First-principles data

According to DFT (PBEsol), ZB GaN containing 16.7% magnesium and 8.33% niobium (cation basis) (fully relaxed, single Ga<sub>36</sub>Mg<sub>8</sub>Nb<sub>4</sub>N<sub>48</sub> SQS) (remark: not checked against measurements) has a lattice constant a of 4.563 Å.
At the DFT (LDA) level, rutile TiO2 ((100) film strained 50% of the way to the lattice of SnO2, space group Pnn2, the ideal rutile cell's axes) (remark: not checked against measurements) shows an a of 4.403 Å, a unit-cell edge length b of 4.638 Å, a lattice constant c of 3.055 Å and a V<sub>f</sub>.u. of 31.20 Å3.